Task: estimate the SOGGA11 result for a W atom occupying a Ti lattice site in Ti₄Cu₃O₁₂ (titanium copper oxide) (Im3̄) (1 out of 8).
Answer: near-Fermi-level density of states (DOS, window half-width ≈ 0.4 eV) 0.377 states/eV per atom

Q: What does HSE give for the (100) surface of stannite CuZn2InS4 (I-42m) (8.1 Å film)?
A: The ionisation energy is 5.71 eV.